Calculated properties

At the ensemble Monte Carlo (on r²SCAN's valleys corrected by HSE06) level, Zn₂SiS₄ (I-42m) shows a mean electron velocity over the first 50 nm of travel (E = 100 kV/cm) of 1.36 10⁷ cm/s and an electron drift velocity at 100 kV/cm of 1.41 10⁷ cm/s. According to r²SCAN, the (120) face of vysotskite (palladium(II) sulfide) (P4₂/m) has a surface energy per unit area of 0.89 J/m2. At the r²SCAN+rVV10, averaged at 300 K level, La3InTe6 (P21212) shows a ⟨mh*⟩ of 0.89 m0. At the r²SCAN+U+rVV10 with independent particles and r²SCAN+U+rVV10's gap, where absorption reaches 1 per μm level, molybdenum(V) oxybromide (MoOBr₃) (P2₁/c) (remark: 0.44 eV above the gap) shows an E(α = 1 μm⁻¹) of 1.60 eV.